Simulation summary

With WC, we obtain for Sr$_{2}$Ca$_{2}$SiGe (space group Imma) (+1.5% biaxial strain in the (001) plane) a hole effective mass m$_{h}$* harmonically averaged over directions of 0.399 m_e. Calculations on the strontium lead tin oxide SrPbSn$_{2}$O$_{6}$ (space group I-42m) with DFT (r2SCAN) yield a hole effective mass m$_{h}$* harmonically averaged over directions of 1.429 m_e and a median photon energy of the optical transitions of 7.755 eV. Calculations on C$_{6}$H$_{14}$Fe$_{2}$N$_{4}$O$_{4}$Te$_{2}$ (space group P-1) with rVV10 yield a hole effective mass m$_{h}$* harmonically averaged over directions of 1.629 m_e, a G$_{VRH}$ of 4.37 GPa, a Young's modulus (Voigt–Reuss–Hill average) of 11.68 GPa and a Poisson's ratio (Voigt–Reuss–Hill average) of 0.337. Calculations on the potassium gallium arsenide K$_{2}$Ga$_{2}$As$_{3}$ (space group P2$_{1}$/c) (+1.5% uniaxial strain along [100]) with DFT-PBEsol yield a hole effective mass m$_{h}$* harmonically averaged over directions of 0.360 m_e, a ΔE vs. the undeformed cell of 1.136 meV atom⁻¹ and a uniaxial stress (+ tensile, − compressive) of 0.944 GPa. With DFT-PBEsol, we obtain for CsNaCd2P2 (space group P4mm) (remark: doubtful: the gap is so narrow that the bands may be inverted) a hole effective mass m$_{h}$* harmonically averaged over directions of 0.449 m_e. Calculations on KAg$_{2}$PCl$_{6}$ (space group R3) with rev-vdW-DF2 yield a hole effective mass m$_{h}$* harmonically averaged over directions of 1.355 m_e. With vdW-DF, we obtain for LiCd2InSe4 (space group I-42m) a hole effective mass m$_{h}$* harmonically averaged over directions of 0.353 m_e. With DFT-PBEsol, we obtain for Fr$_{2}$AsOF$_{5}$ (space group I4mm) (-2.4% uniaxial strain along [110]) (remark: doubtful) a hole effective mass m$_{h}$* harmonically averaged over directions of 2.385 m_e.